Simulation summary

We ran HSE06 on interstitial H in amorphous In-Al-Zn oxide (In:Al:Zn = 3:1:2) (154-atom sample no. 1, Fermi level at the conduction band minimum, against ½H2) (remark: a learned potential made the glass; not checked against measurements; includes a lasting rearrangement of the glass) and found that its formation energy of the charge -1 defect at its most stable site as an OH group with two electrons trapped alongside is 0.00 eV.
We ran HSE06 on a N–O defect pair (N(i)–O(i)) in diamond cubic Si (total magnetic moment 0 μB for q = +1 and 1 μB for q = 0) (remark: one charge is never the lowest (negative U)) and found that its configuration-coordinate difference ΔQ between the q = +1 and q = 0 equilibrium geometries is 4.74 amu^½ Å and its largest single-atom relaxation between charge states +1 and 0 is 0.80 Å.
When the nearest metal to an H on metal at an O vacancy holding two H (charge 0) in amorphous InZnO_x (In/Zn = 1/2) is calculated with LAK on r²SCAN geometries (remark: such values missed their lab check; a learned potential made the glass; some sites include a lasting rearrangement of the glass), the average magnitude of C_Q(⁶⁷Zn) over 13 such Zn sites is 18.3 MHz, the ⁶⁷Zn C_Q magnitude (min of 13 Zn sites) is 8.5 MHz, the maximum magnitude of the ⁶⁷Zn quadrupolar coupling constant C_Q over 13 sites where that atom is Zn is 29.7 MHz, the 1σ dispersion in the magnitude of C_Q (e²qQ/h) for ⁶⁷Zn over 13 zinc sites is 5.7 MHz, the size of the quadrupole coupling C_Q of ⁶⁷Zn, mean over the 9 sites where it's bonded to 3 O and 1 H is 18.9 MHz and the size of the quadrupole coupling C_Q of ⁶⁷Zn, mean over the 3 sites where it's bonded to 4 O and 1 H is 17.1 MHz.
We ran r²SCAN on Ru at the coincidence interface of Mo(110) with Ru(0001) (Γ = 1/1.05 atoms/nm², 15:16 interface supercell, twisted by 24.7°, Ru lattice strained 3% and 0.9%) (remark: not checked against measurements; an idealized interface, with no sites tried inside the Ru) and found that its energy change on moving the solute from a substitutional site in bulk molybdenum to the ruthenium fracture surface (negative if bound) is 0.64 eV.
When gaseous Mo(SiH2Cl)(C6H6)Cl(CO)2 is calculated with ωB97X-D3(BJ), the dipole moment is 6.72 D.
When an O atom (bonded to 4 Zn; 2.99 Å from the defect) at an O vacancy (charge +2; the missing O was bonded to 1 In, 1 Ga and 2 Zn; nearest metals Zn at 2.1 Å, Zn at 2.3 Å, In at 2.4 Å, Ga at 2.4 Å and Zn at 3.3 Å) in amorphous indium gallium zinc oxide with an atomic ratio of In:Ga:Zn = 2:1:3 is calculated with r²SCAN (remark: not checked against measurements; a learned potential made the glass; without the cell's charged background, about 0.2 eV higher per unit of positive charge; with the core hole its sign may differ), the initial-state O 1s core-level binding energy shift relative to the O average in the defect-free film is 0.01 eV and the O 1s BE shift (initial state only, same atom, defective minus pristine) is 0.43 eV.
We ran PBEsol (partly with r²SCAN force constants) + T-matrix and Boltzmann transport on As incorporated on the Hf sublattice (As(Hf)) in baddeleyite-type HfO2 (defect charge +1, conc. 1E20 cm-3, w/o free-carrier scattering, directional avg.) (remark: the same calculation in r2SCAN missed its lab check on dopants that give free carriers; the defect's scattering is probably a little low; the host's anharmonic force constants fit less well than usual) and found that its 300 K lattice thermal conductivity with phonon MFPs boundary-limited to 20 nm is 4.70 W/m·K, its 300 K lattice thermal conductivity with phonon MFPs boundary-limited to 100 nm is 7.15 W/m·K and its 300 K lattice thermal conductivity with phonon MFPs boundary-limited to 1000 nm is 9.93 W/m·K.
When an O atom (bonded to 2 In and 1 Ga; 2.81 Å from the defect) at an O vacancy holding two H (charge 0; as two H on metals; the missing O was bonded to 2 In and 2 Ga; nearest metals In at 1.9 Å, Ga at 2.1 Å, In at 2.1 Å, Ga at 2.9 Å and Ga at 3.4 Å) in amorphous In-Ga oxide (In:Ga = 2:1) is calculated with r²SCAN (remark: such values missed their lab check; a learned potential made the glass; includes a lasting rearrangement of the glass), the ¹⁷O C_Q is 4.79 MHz and the η (EFG) is 0.15.
When a C atom (bonded to 5 Ti at 2.04 to 2.10 Å; 2.1 Å from the defect's centre; 1.9 Å into the electrode from the electrode's outer plane) at a Ti vacancy (in the electrode's outer plane) in a stack of metal-insulator-metal stack (amorphous HfO2, Ti3AlC(001) electrodes) is calculated with LAK ΔSCF on r²SCAN geometries (remark: atoms' shifts narrowly missed their lab check; one small model of the interface; the stack's own moments are left out), the C 1s BE (vs. EF, calibrated to one measured line) is 281.70 eV and the C 1s XPS chemical shift from the mean line of the electrode interior in the defect-free stack is -0.42 eV.
We ran optB86b-vdW on r²SCAN geometries on vacancy-assisted Mn migration in V2N (space group P-31m) (on the V sublattice, in a pair with one V vacancy) (remark: the same calculation in r2SCAN missed its lab check) and found that its extrinsic diffusion activation energy (fixed vacancy concentration) is 2.00 eV.
When the etch step *W + *OH + HF(g) → *W-F + H2O(g) (HF turning OH into H2O; once the site has reacted with 1 HF) on clean monoclinic WO3(001) surface (1.08 nm² surface cell) is calculated with r²SCAN+rVV10, the r(W-F) at the TS, bond formed is 2.19 Å, the r(O-H) at the TS, bond formed is 1.27 Å, the r(F-H) at the TS, bond broken is 1.10 Å, the r(O-W) at the TS, bond broken is 1.97 Å and the lower bound on the imaginary frequency of the transition state is 131 1/cm.
We ran r²SCAN+rVV10//rev-vdW-DF2 on an adlayer of acac on the Al/Ru-terminated RuAl(110) surface (1.77 nm² cell, acac: acetylacetonate) (remark: not checked against measurements; the surface itself rearranges; a forced packing, past saturation; the slab's lower magnetic state isn't used) and found that its ΔEf per adsorbate at θ = 4.5 nm⁻² (ref. CH4(g), H2O(g), H2(g)) is 5.48 eV.
We ran PBEsol ΔSCF on r²SCAN geometries on Se incorporated on the O sublattice (Se(O)) in beta-Ga2O3 (charge +2, on the O site with 3 Ga at 1.84 to 1.94 Å, atom: O with 1 Se at 1.86 Å and 2 Ga at 1.94 to 2.13 Å, 1.9 Å from the defect) (remark: such values missed their lab check) and found that its O 1s BE shift referenced to the same crystallographic site in the pristine host is 1.87 eV and its O 1s binding energy minus its site-averaged value in the defect-free lattice is 1.65 eV.
We ran r²SCAN+rVV10 on the etch step *RuI + *I → RuI2(g) (the Ru is an adatom, and takes I from the terrace) on Ru(0001) at a terrace loading of 1.0 I/nm² (1.01 nm² surface cell) (remark: the initial surface has a lower form) and found that its zero-point energy correction to the barrier height is -0.01 eV.
We ran rev-vdW-DF2 on r²SCAN+rVV10 geometries on one CO2 molecule in TiSi2O6 glass (at one cell's bottleneck, in a ring of 3 Ti, 5 Si and 8 O atoms, centred 2.22 Å from the nearest atom of the undisturbed glass, closest contact O to O 2.50 Å) (remark: not checked against measurements; a learned potential made the glass; bonds of the glass change; for the intact gas, which may also react with the glass; counted from a lower form of the glass) and found that its ETS − E_gas for permeation (TS: highest point of the easiest path through the glass, gas: free-gas reference state) is 1.35 eV and its diffusion barrier (highest point on the lowest-barrier path through the glass, relative to the lowest-energy site) is 1.52 eV.
When an ordered monolayer of the carboxylic acid C7H5F9O2 (R-COOH → RCOO* + ½ H2, R = 1H,1H,2H,2H-perfluorohexyl) on bare Au(111) is calculated with optB88-vdW on rev-vdW-DF2 geometries (remark: not checked against measurements; without the herringbone reconstruction; a small difference, which magnifies errors), the ΔE per added molecule (2.29 → 2.75 molecules/nm², ΔE < 0 favorable) is -0.1 eV and the ΔE per added molecule (2.75 → 3.43 molecules/nm², ΔE < 0 favorable) is -0.6 eV.
When an O–H defect pair (O(N)–H(i)) in beta-Si3N4 (N sublattice position coordinated by 3 Si atoms, mean separation 1.74 Å, total spin magnetization 1 μB (charge state -1), 0 μB (charge state -2), metastable state of the -1 defect) is calculated with HISS (remark: one charge is never the lowest (negative U); it has rearranged away from the named sites; the pair isn't bound at some charges; one vibration describes it poorly; such values missed their lab check), the S (q = -1, from the q = -2 geometry) is 35, the effective vibrational energy ħΩ of the charge -1 state along the -1/-2 configuration coordinate is 54 meV, the S (q = -2, from the q = -1 geometry) is 46, the effective vibrational energy ħΩ of the charge -2 state along the -1/-2 configuration coordinate is 44 meV and the 0 K emission peak width (FWHM) for capture of a VBM hole by the -2 charge state is 0.53 eV.
When anatase-phase TiO2 in which 4 Mg and 8 Sb replace Ti atoms in a cell of 12 formula units (most stable configuration found, fully relaxed cell, Cm symmetry, parent anatase axes a ≤ b) is calculated with GGA-PBEsol (remark: not checked against measurements; includes local shifts around the defects), the ionic polarization P_ion (nominal charges) is 2.5 μC cm⁻².
We ran RPBE on rescaled r²SCAN geometries on the Cu-F complex (substitutional Cu and off-center substitutional F on two Al sites) in Al (space group Fm-3m) (supercell, N_sites = 108) (remark: the same calculation in r2SCAN missed its lab check on indium's pairs in Cu and Ag; may include binding to the vacancy beside F; may not be converged with the k-mesh) and found that its binding energy of the lowest-energy configuration found (positive = attractive) is 0.080 eV.
We ran ωB97M-V//ωB97X-D3(BJ) on the gas-phase dissociative electron attachment e⁻ + MgCp(OtBu) → Mg(OtBu) + Cp⁻ (remark: not checked against measurements) and found that its reaction threshold energy from thermochemistry at 0 K is 1.81 eV.
We ran PBEsol on rescaled r²SCAN geometries on an unsupported (0001) film with a thickness of 0.93 nm, made of Ti (space group P63/mmc) (4-atomic-layer-thick film) (remark: this method missed its lab check on elements' work functions; the relaxation wasn't fully converged) and found that its workfunction ϕ is 4.41 eV.
When centrosymmetric orthorhombic (Pbcn) Hf0.5Zr0.5O2 with Mg dopants on 3.12% and Ta dopants on 6.25% of the metal sites (fully relaxed, single Zr15Hf14Ta2MgO64 SQS) is calculated with GGA-PBEsol (remark: not checked against measurements), the total energy relative to the ferroelectric orthorhombic phase (Pca21) is 70.0 meV per formula unit.
We ran ωB97M-V/SMD//B3LYP-D4 with no outer waters on [WO3(C2H4O2)(H2O)]2- in aqueous media (distorted octahedral, singlet, ligand bound by 2 alcohol O; ligand, in any protonation state: ethylene glycol) and found that its highest occupied molecular orbital (HOMO) energy is -8.998 eV, its LUMO energy (may be a diffuse state) is 1.100 eV, its Gibbs energy of solvation in a continuum solvent is -959.9 kJ/mol and its dipole moment relative to the centre of mass is 11.04 D.
When O_i point defect near the interface of a-HfO2 on a-Al2O3 (within amorphous Al2O3, 1.5 Å off interface 1, attached to 2 O in charge state q = +2, to 2 Al and 1 Hf in charge state q = -2) is calculated with TASK (remark: one site in one model; the same calculation in HSE06 missed its lab check), the effective correlation energy U_eff at charge state +1 is 0.33 eV.